Q: What does PBE0-D3(BJ) give for the gas-phase reaction GaF3(py) → GaF3 + pyridine (py: pyridine)?
A: The Ga-N distance to the leaving ligand in the reactant is 2.012 Å, the total Wiberg-Mayer bond order to the leaving ligand is 0.46, the relaxed force constant of the bond that breaks is 155 N/m, the Bader charge on the leaving ligand in the reactant is 0.18 e and the electronic dissociation energy to unrelaxed fragments is 209 kJ/mol.